According to r2SCANh, LiAg17In9Al9O36 (space group P3m1) has a magnetic moment of 0.00 μB per atom.

At the r²SCAN level, HfMn (space group Fd-3m) shows an incompressibility of 99 GPa.